Calculated properties

crystal  space group  theory  formation energy per atom [eV per atom]
Na2CdCl4  Cmmm  r2SCAN+rVV10  -1.84
AgLiMn$_2$O$_5$  C2/m, No. 12  GGA-PBEsol  -1.51